## SiO2 (space group P4_12_12), α-cristobalite structure, tension along [001] under uniaxial stress
DFT (r2SCAN) results
remark: this method missed its lab check; in r2SCAN an instability sets in before the peak
theoretical strength as a fraction of the modulus of elasticity E: 1.264